[DFT (r2SCAN)] low-density amorphous InGaZnO₄ (5.53 g/cm³), O atom (of a hydroxyl; neighbours Ga at 1.91 Å (which has 4 O), Zn at 2.01 Å (4 O), In at 2.41 Å (6 O); H at 0.996 Å; 1.0 Å from the defect) at interstitial H (charge +1; as a hydroxyl; nearest metals Zn at 2.4 Å, Ga at 2.5 Å, Ga at 2.5 Å, In at 2.6 Å and In at 3.0 Å) (remark: not checked against measurements; a learned potential made the glass; without the cell's charged background, about 0.2 eV higher per unit of positive charge; with the core hole its sign may differ): initial-state O 1s binding-energy shift (relative to its element's mean in the defect-free film) = 1.19 eV, initial-state O 1s binding-energy shift (relative to the same atom without the defect) = 1.17 eV